1. triclinic InGa6Sb7 (P1), neutral Ga monovacancy (site 3 of 6), 28-atom supercell, referenced to the pure elements: DFT-PBEsol (remark: doubtful) formation energy 1.92 eV
2. rhombohedral Al5As3Sb2 (R3m), neutral Al-on-Sb antisite defect (site 2 of 2), 40 atoms per supercell: MS2 calculated energy of the lowest unoccupied state relative to the highest occupied state 0.000 eV
3. tetragonal TiAuIn2 (P4/mmm), neutral Au monovacancy, 32-atom supercell, referenced to the pure elements: hybrid DFT (HSE06) (remark: doubtful: it includes the strain energy of another functional's geometry) formation energy 1.41 eV
4. Ru5AuGa6 (Immm): PET-OMAD-S (machine-learned potential) B0 193 GPa
5. orthorhombic ScTiNi (Pnma), (001) surface, slab thickness = 3.7 Å: DFT-PBEsol workfunction 3.06 eV
6. trigonal Co2NiAl3 (P3m1): DFT (r2SCAN) D(E) averaged from about 0.4 eV below to about 0.4 eV above EF 0.615 states/eV per atom, electron spin polarization in an energy window around EF -44.30 %, largest single-site spin moment (m_max) 1.732 μ_B
7. rhombohedral BaPdLiZn (R3m): r2SCAN+D3(BJ)-ATM D(E) averaged from about 0.4 eV below to about 0.4 eV above EF 0.542 states/eV per atom
8. Pt2NiCuAl6 (P3m1): optB88-vdW D(E) averaged from about 0.4 eV below to about 0.4 eV above EF 0.206 states/eV per atom
9. trigonal Ba2SrFe2PbO9 (P-3m1): LAK D(E) averaged from about 0.4 eV below to about 0.4 eV above EF 0.132 states/eV per atom, electron spin polarization in an energy window around EF 52.93 %, largest single-site spin moment (m_max) 3.552 μ_B
10. CdHgSSe (Cm): DFT-PBEsol V/N 26.9 Å3/atom
11. InAsS3, sheet: HSEsol calculated max. energy gap near EF 1.573 eV, calculated energy of the lowest unoccupied state relative to the highest occupied state 1.573 eV
12. tetragonal NbVGe2Sb2 (P4mm): DFT-PBEsol D(E) averaged from about 0.4 eV below to about 0.4 eV above EF 0.341 states/eV per atom
13. orthorhombic B3P2As (Pmm2), neutral As-on-B antisite defect (site 3 of 4), 24 atoms per supercell: DFT-PBEsol calculated energy of the lowest unoccupied state relative to the highest occupied state 0.000 eV
14. PtAu7 (Fm-3m), neutral Au interstitial, 32-atom cell, Pt-rich: SOGGA11 (remark: doubtful: it includes the strain energy of another functional's geometry) formation energy 3.64 eV
15. hexagonal Sc3GeN2 (P63/mmc), neutral Sc monovacancy (3-fold site), 36 atoms per supercell: r2SCAN+SOC D(E) averaged from about 0.4 eV below to about 0.4 eV above EF 0.202 states/eV per atom
16. orthorhombic CPb3 (Pmmn): DFT-PBEsol D(E) averaged from about 0.4 eV below to about 0.4 eV above EF 0.453 states/eV per atom
17. monoclinic Sn2GeS2Se4 (C2/m), substitutional Bi on the Sn site, 1 in every 6 substituted: vdW-DF2 (remark: doubtful) cell spin magnetic moment 0.001 μ_B, largest single-site spin moment (m_max) 0.000 μ_B
18. orthorhombic AuCu4MgZn3 (Fmm2): SevenNet-l3i5 (machine-learned potential) E_form -0.14 eV per atom
19. monoclinic TaNbCSe2 (Cm): r2SCAN+D3(BJ) V/N 17.3 Å3/atom
20. MoSi2-type Ti2Pd (I4/mmm), La substituting for Ti, 1 in 18: PBEsol+DMFT largest long-lived d-shell local moment in the paramagnetic state 0.148 μ_B, maximum instantaneous local moment of a d shell 1.676 μ_B
21. monoclinic CsVCl6 (C2/m), (010) surface, slab thickness = 6.9 Å: hybrid DFT (HSE06) calculated band gap 2.13 eV
22. MoP2 (Cmc21), Ce substituting for Mo, 1 in 12: DFT (r2SCAN) D(E) averaged from about 0.4 eV below to about 0.4 eV above EF 0.271 states/eV per atom
23. orthorhombic HgZnS2 (Pna21), (010) surface, slab thickness = 15.9 Å: Stillinger-Weber (force field) surface energy 0.90 J m-2
24. CsPtF6, (11-20)-oriented slab, thickness t ≈ 8 Å (ordered-cell indices): DFT-PBEsol cell length a 5.336 Å, unit-cell edge length b 7.039 Å, average distance from each atom to its closest neighbor 2.044 Å, thickness excluding van der Waals radii 6.702 Å
25. rhombohedral YScO2 (R-3m), substitutional vanadium on the Sc site, 1 in every 7 substituted: r2SCAN+rVV10 substitutional energy 2.11 eV
26. MnFeGe (Cmcm): DFT-PBEsol D(E) averaged from about 0.4 eV below to about 0.4 eV above EF 0.878 states/eV per atom, electron spin polarization in an energy window around EF -0.24 %, largest single-site spin moment (m_max) 2.260 μ_B
27. rhombohedral Al5PAsSb3 (R3m), substitutional Ge on the Al site (next to 3 P and 1 Sb), 1 in every 20 substituted: hybrid DFT (HSE06) calculated energy of the lowest unoccupied state relative to the highest occupied state 0.000 eV
28. trigonal Zr3Ta3Al2C4 (P3m1): OFR2 D(E) averaged from about 0.4 eV below to about 0.4 eV above EF 0.321 states/eV per atom
29. cubic NiAlGe (F-43m), (110) surface, slab thickness = 7.9 Å: r2SCAN+rVV10 workfunction 4.90 eV
30. tetragonal KMnTe2 (I-4m2), (100) surface, slab thickness = 6.4 Å: vdW-DF-C09 total magnetic moment per atom 0.98 μB/atom
31. rhombohedral Mo2GaC (R3m), (11-20) surface, slab thickness = 4.5 Å: DFT-PBEsol surface energy 2.57 J m-2
32. Ta2NbW2Mo4 (C2/m), (100) surface, 12.8 Å film: DFT (r2SCAN) workfunction 4.23 eV